Simulation summary

bare α-Al₂O₃ (11̄02) substrate, surface Al atom (bonded to 5 O, and to S of the adsorbate; level with the adsorbate-free surface's top heavy atom) beside reacted EtSH (split into C2H5S (on Al) and H (on O)), at a coverage of 0.82/nm² by r²SCAN+rVV10 (remark: other products may be lower) -> d_min(Al–O) 1.78 Å, max. Al-O bond distance 2.20 Å, surface–adsorbate Al–S bond length 2.31 Å